HSE06+D3 run on rhombohedral SnGeSe2 [R3m, rhombohedral] finished: calculated Eg = 0.39 eV
r2SCAN+U run on orthorhombic Cu2BaGe2O7 [Pnma, orthorhombic] finished: mass density = 5.19 g/cc, signed distance to the hull of all other phases (positive above) = -7 meV/atom
r2SCAN+rVV10 run on Al7Sn2GeSiSb7 [P3m1] finished: K0 = 57 GPa
r2SCAN+rVV10 run on rhombohedral SnSc2Te [R-3m, rhombohedral] finished: K0 = 65 GPa
HSE06 run on triclinic CuY3O6 [P-1, triclinic], temperature: 300, grain: 10 finished: κL along the highest-κL direction (BTE, HSE06, 300 K) = 7.78 W m⁻¹ K⁻¹, mean phonon thermal conductivity κph at 300 K for isotopically pure material (Boltzmann transport, HSE06) = 6.83 W m⁻¹ K⁻¹, fractional four-phonon scattering rate Γ4/Γ_tot of heat-carrying phonons at 300 K from the HSE06 Boltzmann transport equation (BTE) = 8.8 %, phonon mean free path at 50% cumulative lattice thermal conductivity at 300 K (BTE, HSE06) = 53.7 nm, a-axis lattice thermal conductivity at 300 K (BTE, HSE06) = 7.22 W m⁻¹ K⁻¹, phononic thermal conductivity κph parallel to the crystallographic b axis at 300 K from the BTE at the HSE06 level = 7.50 W m⁻¹ K⁻¹
HSE06 run on NaZnSnBi [P212121] finished: calculated Eg^dir = 0.51 eV
r2SCAN+rVV10 run on tetragonal ZnHg2MgSe4 [I-42m, tetragonal] finished: K0 = 56 GPa
r²SCAN run on tetragonal Cu4MgP2 [P42/mnm, tetragonal] finished: total magnetic moment per atom = 0.00 μ_B/atom